DFT results

CuZnTiO4 (space group P4122) by HSE06 => calculated direct band gap 3.65 eV, mass density 5.31 g/cm3, energy relative to the most stable decomposition products 28 meV atom⁻¹
ScAl3N4 (space group Cm) by HSE06 => calculated direct band gap 5.11 eV